Calculated properties

(0001)-oriented crystalline SiO$_{2}$ (α-quartz) with 9.7 geminal surface hydroxyls per nm², surface Si atom (bonded to 3 O, and to N of the adsorbate; 1.0 Å below the adsorbate-free surface's top heavy atom) beside reacted NH (turned into H2NO (with OH from the slab, on Si)), θ = 0.70 nm⁻²
functional: r2SCAN+rVV10
remark: other products may be lower
shortest bond length Si-O: 1.62 Å
longest bond length Si-O: 1.63 Å
bond length Si-N (to the adsorbate): 1.70 Å